{"formula": "Cs6PdAu2", "sg": "P-31m", "xc": "r2SCAN+rVV10", "V/N [Å³/atom]": 65.2}
{"formula": "Tl2UO4", "sg": "Cmce", "xc": "r2SCAN meta-GGA", "calculated energy band gap [eV]": 1.88}
{"formula": "Te impurity in Si (thickness 4 µm, doping 1e15 cm⁻³)", "xc": "VASP (PBE, full mesh)", "position of the first defect level above the top of the valence band [eV]": 0.518, "energy distance from the last level up to the conduction band [eV]": 0.352, "common logarithm of the dark current [A/cm²]": -16.8}
{"formula": "Zn2GeS4", "sg": "I-4", "case": "P on S's site", "xc": "r2SCAN+rVV10, against HSE06's band edges", "donor ionisation energy (E_C − E_D) [eV]": 2.19, "height of the impurity acceptor level above the valence-band edge [eV]": 1.48, "ionisation energy of the defect's deepest level with respect to the closer band edge [eV]": 1.48}
{"formula": "orthorhombic TlBi₄O₄Cl₇", "sg": "C222₁, #20", "xc": "r2SCAN meta-GGA", "net spin moment [μB/atom]": 0.00}
{"formula": "hexagonal Ti₂Mo₅S₁₃(0001) slab", "sg": "P6₃/m, #176", "xc": "RPBE", "DFT-RPBE adsorption energy E_ad of molecularly adsorbed H₂ [eV]": -0.20}
{"formula": "carbon in a 1000 nm film of Ga₂₁In₁₅N₃₆ with a doping density of 7×10^16 cm^-3", "xc": "HSE06 with charge correction, band edges from PBE+U corrected to HSE06", "energy of the defect level above the VB edge [eV]": 0.7837}
{"formula": "tetragonal Ba₄Sb₂Te", "sg": "I4̄2d, #122", "xc": "r2SCAN+rVV10", "density ρ [g/cm^3]": 5.37, "energy relative to competing phases [meV per atom]": -50, "E_coh [eV per atom]": 4.01}